With r2SCAN meta-GGA, we obtain for In3GaTe4 (space group I-42m) (remark: without LO-TO splitting) a highest optical phonon frequency at Γ of 205 cm⁻¹. With DFT (PBEsol), we obtain for monoclinic sodium hydroxide (+1.5% biaxial strain in the (010) plane) a maximum first-shell bond length around hydrogen of 0.978 Å and a strain component in the direction normal to (010) of -0.496 %. Calculations on zirconium titanate (space group Cmmm) with DFT (PBEsol) yield a mean atomic volume of 11.5 Å³ per atom. Calculations on Pb4SnS2Te3 (space group C2/m) with PET-OMat-S (machine-learned potential) (remark: without LO-TO splitting) yield a highest optical phonon frequency at Γ of 162 cm⁻¹. With PBE+D3(BJ), we obtain for Ga4PAs2Sb (space group Amm2) a formation energy per atom of -0.23 eV atom⁻¹. Calculations on MgCd2S3 (space group P3m1) (on the lattice of MgZn2S3) with DFT-LDA yield a calculated minimum direct band gap of 1.738 eV. Calculations on germanium-III (+2.4% uniaxial strain along [110], other dimensions held) with GFN1-xTB (tight binding) yield a strain energy per atom of 4.567 meV atom⁻¹ and a uniaxial stress (+ tensile, − compressive) of 2.672 GPa. With DFT (PBE), we obtain for Au7Ag3Sn2Bi3 (space group P3m1) (at 1.5 GPa) an electronic density of states near the Fermi level (within about 0.4 eV) of 0.353 states/eV per atom. Calculations on AlNbO4 (space group P-4m2) with DFT-LDA yield a mean atomic volume of 9.5 Å³ per atom. Calculations on InAl2Sb3 (space group P1) (+4.5% uniaxial strain along [001], other dimensions held) with r2SCAN meta-GGA yield a mh* (harmonic average over directions) of 0.124 mₑ, a strain energy per atom of 17.98 meV atom⁻¹ and a uniaxial stress (+ tensile, − compressive) of 3.923 GPa. With r2SCAN meta-GGA, we obtain for KScHf2O6 (space group Pmm2) a calculated minimum direct band gap of 4.400 eV. Calculations on Li4NiPdAs4 (space group C2/m) (+1% biaxial strain in the (001) plane) with DFT (PBEsol) yield a calculated VBM–CBM gap of 0.00 eV.